Within r2SCAN, triclinic CaMg5Ta2O2N6 (space group P1, no. 1) is found to have a volume of 10.7 Å³ per atom. Within PBEsol, the (113) face of tetragonal PrCr2Si2C (space group P4/mmm, no. 123) is found to have a surface formation energy of 1.92 J/m². gamma-TiCu (space group P4/nmm, no. 129) was studied in HSE06, where its K_HSE06 equals 140 GPa, its HSE06 shear modulus G equals 69 GPa and its HSE06 Young's modulus equals 178 GPa. When TiCu (amorphous) is measured, the Young's modulus is 100 GPa. monoclinic Mn2NiAl2B2 (space group P2/m, no. 10) was studied in r2SCAN, where its bulk modulus equals 150 GPa. tetragonal Ga2TeS4 (space group I4/m, no. 87) was studied in HSE06+D3, where its theoretical smallest valence-to-conduction band separation at the same k-point equals 3.03 eV, its theoretical Eg (with SOC) equals 2.63 eV, its D_calc equals 4.29 g/cc and its decomposition energy ΔEd (compound minus competing phases) equals 17 meV atom⁻¹. Within r²SCAN+rVV10, CsKSb (space group Pnma) is found to have a D_calc of 3.92 g/cc, a decomposition energy ΔEd (compound minus competing phases) of 15 meV atom⁻¹ and a cohesion energy of 2.09 eV/atom. Within HSE06, orthorhombic Cs2LiTaO4 (space group Cmc21, no. 36) is found to have a theoretical Eg of 5.68 eV. Within PBEsol, Ca12N (space group P-3m1) is found to have a ΔHf of -0.17 eV/atom. Within vdW-DF3-opt2, tetragonal Li4Bi3 (space group I4/mmm, no. 139) is found to have a total magnetic moment per atom of 0.00 μB/atom. The (104) face of tetragonal Os4Ga2Al2Ge3 (space group P-4c2, no. 116) was studied in r2SCAN (remark: may be polar), where its surface formation energy equals 1.86 J/m². GaAlN2 (space group P3m1) was studied in evGW0 from r²SCAN, where its minimum direct band gap (evGW0) equals 4.86 eV. Within AMSET without the carriers' screening of phonons (r²SCAN's bands fitted to HSE06's, with spin-orbit coupling), rhombohedral Pt4Ge3Sb2Te3 (space group R3, no. 146) (temperature: 300, bands: hse06, carriers: holes, doping: 19) is found to have a thermoelectric power from AMSET for 10¹⁹ holes/cm³ at room temperature of 281 uV/K, a p-type PF_max (AMSET, 300 K) of 159.9 μW/(cm K²), a p-type PF_max (AMSET, best axis, 300 K) of 161.2 μW/(cm K²), a p-type power factor anisotropy at room temperature (AMSET, best-axis peak over worst-axis value at the same doping) of 1.0 and a ZT_max (p-type, T = 300 K, κph assumed) of 1.81.